Calculated properties

β-gallium(III) oxide (C2/m, #12), N-on-O substitution (NO), charge +1, on the O site with 3 Ga at 1.84 to 1.94 Å, atom: Ga with 3 O at 1.83 to 1.87 Å and 1 N at 1.96 Å, 2.0 Å from the defect; HSE06 ΔSCF on r²SCAN geometries (remark: such values missed their lab check, which had only other elements); gallium 2p core-electron binding energy minus its value at the same site in the defect-free lattice 0.42 eV; Ga 2p core-level shift with respect to the site-averaged pristine bulk value 0.46 eV